DFT results

Crystal, Case, Theory, Remark, FS energy vs. lone neutral passivated center and H2(g) [eV]
Si-O• near SiO2/Si(001) (model 3), "5.3 Å into the amorphous SiO2 from interface 1, total charge 0, reaction: O-H + H′2 → O-H′ + HH′", HSE06, one path at one site in one model; the products have a lower arrangement; this method missed its lab check, 0.07